DFT results

crystal & space group & system & theory & remark & result \\
\hline
β-Ga$_2$O$_3$ (space group C2/m) doped with 1.6×10²¹ cm⁻³ Ce (4.17% substitution on the Ga sublattice) & - & neutral dopant in a periodic supercell, site coordinated by 6 O, undoped r2SCAN lattice parameters, C$_s$ site symmetry, without SOC & HSE06 on r²SCAN geometries & not checked against measurements & computed mean energy of the lowest majority-spin impurity band in the gap (above the valence band edge) 0.11 eV; computed bottom of the lowest majority-spin impurity band in the gap (above the valence band edge) 0.04 eV; computed top of the lowest majority-spin impurity band in the gap (above the valence band edge) 0.13 eV; occupation of the lowest in-gap majority-spin impurity band 100 %; share on Ce of the lowest majority-spin impurity band in the gap 7.0 %; share on Ce's neighbors of the lowest majority-spin impurity band in the gap 52 % \\
transition state of the gas-phase reaction Ru(cyclo[CHCHCHCHN])(EtCp) + Si(OH)(OSiH3)3 → Ru(EtCp)(OH) + Si(OSiH3)3(cyclo[NCHCHCHCH]) & - & singlet path; second reactant: a molecular model of a lone silanol; surface modeled: silica & ωB97X-D3(BJ) & - & length of the breaking Ru–N bond 2.68 Å; Mayer bond order of the breaking Ru–N bond 0.07; length of the breaking Si–O bond 1.70 Å; Mayer bond order of the breaking Si–O bond 1.02; Ru-O distance (forming bond) 2.42 Å; MBO(Ru···O) for the bond being formed 0.13 \\
H transfer from adsorbed cyclo[CH$_2$CH$_2$CH$_2$CHCHCH] to the Co(0001) surface to form adsorbed chd & - & chd: 1,3-cyclohexadiene & RPBE//rev-vdW-DF2 & - & activation barrier relative to the adsorbed reactant 0.69 eV \\
reaction Ru(hfac)2* → Ru(hfac)* + hfac* on Ru(0001) & - & hfac: hexafluoroacetylacetonate & optB88-vdW//rev-vdW-DF2 & this method puts whole depositions too far uphill & reaction energy relative to isolated adsorbed species, without coadsorbate interactions 0.44 eV \\
alpha-quartz SiO2 & P3221 & P on Si's site next to a vacancy of O, charge +1 & DFT (r2SCAN) & such values missed their lab check; the frozen core may make Si's shifts 10 to 20% too large & defect-induced change in the 2p binding energy of one silicon atom 1.8 Å from the center of the defect (initial-state model, relative to the perfect crystal) 1.56 eV; defect-induced change in the 2p binding energy of one silicon atom 3.2 Å from the center of the defect (initial-state model, relative to the perfect crystal) 1.24 eV; defect-induced change in the 2p binding energy of one silicon atom 3.5 Å from the center of the defect (initial-state model, relative to the perfect crystal) 1.37 eV; defect-induced change in the 2p binding energy of one silicon atom 3.6 Å from the center of the defect (initial-state model, relative to the perfect crystal) 1.25 eV; defect-induced change in the 2p binding energy of one silicon atom 4.0 Å from the center of the defect (initial-state model, relative to the perfect crystal) 0.82 eV \\
4H-SiC(0001) slab with every top-layer silicon atom terminated by one hydrogen atom & - & reaction Si-H* + Ru(EtCp)2 → Si-Ru(EtCp)* + EtCpH (Ru(EtCp)2 = bis(ethylcyclopentadienyl)ruthenium), cell footprint 0.98 nm² & rev-vdW-DF2//r²SCAN+rVV10 & not checked against measurements; on the hexagonally stacked one of this polytype's two terraces; the gaseous product is hardly bound there & adsorbed-product state energy with respect to the isolated reactants 2.64 eV \\
amorphous-phase InGaZnO$_4$ & - & O atom (bonded to 2 In and 1 Ga at 1.84 to 2.12 Å), quenched structure 2, no defects & r²SCAN with semicore states & such values missed their lab check; a learned potential made the glass & ¹⁷O C_Q 5.23 MHz \\
a-InGaZnO (In:Ga:Zn = 2:3:1) & - & O atom (neighbours Ga at 1.91 Å (which has 3 O), Zn at 1.95 Å (4 O), In at 2.37 Å (5 O), In at 2.38 Å (5 O); 2.19 Å from the defect) at an O vacancy (charge +1; the missing O was bonded to 2 In and 2 Ga; nearest metals Ga at 1.8 Å, Ga at 2.1 Å, In at 2.2 Å, In at 2.5 Å and Zn at 3.3 Å) & DFT (r2SCAN) & not checked against measurements; a learned potential made the glass; this form is never the stable one in HSE06 & contact hyperfine parameter for O-17 -99.0 MHz; principal value of A(¹⁷O) with the smallest magnitude -85.0 MHz; intermediate-magnitude principal value of the ¹⁷O hyperfine tensor -85.0 MHz; ¹⁷O hyperfine tensor eigenvalue of greatest magnitude -126 MHz \\
vitreous Zr$_2$Al$_2$O$_7$ & - & reaction Zr-O + H2O → Zr-OH + H-O of one molecule with one Zr-O bond, attack at Zr in 8-fold O coordination, breaking a typical 2.28 Å bond to O, which has 2 Al and 2 Zr nearest neighbors and bond angles of 99°, 102° and 135° with that bond & transition-state theory on r²SCAN+rVV10 & not checked against measurements; a learned potential made the glass; other bonds change too; may be several orders of magnitude too high; the search is unsure in glasses with a metal; the highest of 2 saddles; rough, as the saddle's unstable mode wasn't resolved; the attacked bond doesn't fully break; a higher saddle may lie on the way; no tunnelling or back reaction & log10 of the first-order rate constant in s⁻¹ at 25 °C for a molecule adjacent to the bond 8.0; log₁₀ of the pseudo-first-order rate constant per bond in s⁻¹, in equilibrium with gas at 1 bar and 25 °C -32.0 \\
additional H atom in a-Pd$_{80}$Si$_{20}$ & - & individual cell, highest-lying saddle on the easiest path for long-range transport, local environment: Pd at 1.70, 1.70, 1.70 Å & DFT (r2SCAN) & a learned potential made the glass & imaginary vibrational frequency of H in the fixed host (lowest of three modes) 472 cm⁻¹; middle of the three H normal-mode frequencies in a rigid host 1390 cm^-1; highest of the three normal-mode frequencies of hydrogen in a rigid host 1518 cm^-1 \\
a free-standing (100) film of 8 cation layers cut from polar orthorhombic (Pca21) HfO2 & - & polar axis c, with 2 H2O taken up on each face per 25 Å² cell & HSE06 on r²SCAN+rVV10 geometries & not checked against measurements; sensitive to the arrangement of H; the k-mesh can miss a band edge & ionization energy averaged over both surfaces 7.04 eV; electron affinity referenced to the mean vacuum level of the two surfaces 0.83 eV; computed E$_g$ (counting any surface states) 6.2 eV \\
monoclinic ZrO$_2$ & - & point defect V$_{\mathrm{O}}$, charge -1, spin 1/2, on the O site with 4 Zr at a mean 2.21 Å, about C1 symmetry, nucleus: Zr with 6 O at 2.11 to 2.22 Å, 3.31 Å from the atom with the most spin & PBEsol on HSE06 geometries & not checked against measurements & ⁹¹Zr quadrupole coupling constant C$_Q$ -38.9 MHz \\
the aqueous cleavage of the Ge-H bond of GeH(GeH3)F-H (a cluster model of germanium) by OH⁻ & - & 3 further explicit waters, etchant at 1 mol/L, associative path & ωB97M-V/SMD//B3LYP-D4 & this method missed its lab check; no saddle was found, so a constrained structure stands in for it; in ωB97M-V/SMD it lies below a neighboring minimum, so is no barrier from that side & G$_{rel}$ of the 1st TS (forming Ge–O bond, 25 °C, zero at separated reactants) 29.6 kJ/mol \\
O vacancy filled by one H in amorphous In-Ga-Sn oxide, In:Ga:Sn atomic ratio 4:1:1 & - & q = 0, H–In = 1.80 and 2.11 Å, nearest O at 2.49 Å from H & DFT (r2SCAN) & a learned potential made the glass & Bader atomic charge of H -0.42 e \\
SiI$_4$ adsorbed on a β-Si$_3$N$_4$(0001) surface terminated with 6.0 NH$_2$ nm⁻² and 6.0 NH nm⁻² & - & associative (non-dissociative) adsorption at 0.67 nm⁻² & r²SCAN+rVV10 & - & total Bader charge summed over the adsorbate atoms, net of nuclear charge 0.01 e; vacuum-level change caused by the adsorbate 0.22 eV \\
uncovered (110) face of tungsten & - & C atom (in C4H4; bonded to H and 2 C, and to 2 W of the surface) of reacted thiophene (split into C4H4 (on W) and S (on W)), surface coverage 0.88 nm⁻² & r²SCAN on r²SCAN+rVV10 geometries & other products may be lower & Bader charge on C in the ground state -0.22 e; Bader charge on C in the core-hole state, including the charge of the hole -1.20 e; ΔN$_{Bader}$ of the adsorbate (core-hole state minus ground state, overestimates charge transfer) 0.83 \\
interstitial N at the coincidence interface of tetragonal MoSi2(110) with two sheets of graphene & - & one solute atom per 0.71 nm², matched at 4:13 surface cells, rotated by 13.9°, graphene strained by 2.1% and 1.8% & RPBE+D4 & the same calculation in r2SCAN missed its lab check; an idealized interface, with no sites tried inside the graphene & segregation-induced change in the ideal work of separation per solute atom left on the graphene side (Rice-Wang, negative = embrittling) 5.50 eV \\
gas-phase dissociative electron attachment e⁻ + GaH(NMe3) → Ga(NMe3) + H⁻ & - & - & B2GP-PLYP-D3(BJ)//ωB97X-D3(BJ) & not checked against measurements & E$_{th}$ (thermochemical, 0 K) 2.30 eV \\
cubic BAs & - & point defect H$_{\mathrm{i}}$, charge-neutral paramagnetic centers with 1 unpaired electron, N$_{def}$ = 1×10^20 cm^-3 & r²SCAN + T-matrix and Boltzmann transport & this method missed its lab check; leaves out scattering by the defect's spin or reorientation; rough, as an atom is too loosely held to be harmonic & average phonon-defect scattering rate at 1.5 THz 0.24 ns⁻¹; average phonon-defect scattering rate at 2 THz 0.90 ns⁻¹; average phonon-defect scattering rate at 3 THz 8.9 ns⁻¹; average phonon-defect scattering rate at 4 THz 88 ns⁻¹; average phonon-defect scattering rate at 6 THz 39 ns⁻¹; average phonon-defect scattering rate at 8 THz 27 ns⁻¹ \\
MgO & - & V$_{\mathrm{O}}$–N$_{\mathrm{O}}$ complex, minimum-energy configuration at every charge state & DD-r²SCAN & the supercell may bias an open shell's anisotropy; not checked against measurements & minimum dE_f/dε over defect orientations for biaxial tensile strain in the (001) plane, charge state 0 -95 meV/%; largest (most positive or least negative) strain derivative of the formation energy among defect orientations, (001) biaxial tension, q = 0 -75 meV/%; lowest slope of formation energy vs. tensile strain among defect orientations, uniaxial stress along [110], charge 0 -44 meV/%; dE_f/dε for uniaxial stress ∥ [110] (ε > 0 in tension, q = 0, max. over orientations) -27 meV/% \\
fluorinated anatase TiO2(101), with 10.3 F per nm² & - & reaction Ti(acac)* + F* + Hacac(g) → Ti(acac)2* + HF(g) at a top Ti atom (originally bonded to 4 O and 2 F), 1.16 nm² cell & HSE06-D3(BJ)//r²SCAN+rVV10 & not checked against measurements; crowded by its periodic images & reaction energy of ligand uptake 0.31 eV \\
solid C6H20N4Si (SMILES CN(C)N[Si](C)(C)NN(C)C) & - & molecular crystal, space group P-1, 2 formula units per primitive cell & rev-vdW-DF2 & - & d$_{avg}$(Si–N) 1.736 Å; d$_{avg}$(Si–C) 1.874 Å; minimum intermolecular N–H distance 2.23 Å; minimum intermolecular C–H distance 2.80 Å; shortest intermolecular H···H distance 2.31 Å \\
reaction P2* → 2 P* on Al-terminated θ-CuAl2(001) & - & - & r²SCAN+rVV10//rev-vdW-DF2 & not checked against measurements; the surface itself rearranges & reaction energy relative to isolated adsorbed species, without coadsorbate interactions -1.43 eV \\
amorphous In-Ga-O with In:Ga = 1:2 & - & O atom (bonded to 3 Ga at 1.81 to 1.93 Å), quenched structure 2, no defects & HSE06 on r²SCAN geometries & such values missed their lab check; a learned potential made the glass & ¹⁷O C_Q 5.45 MHz \\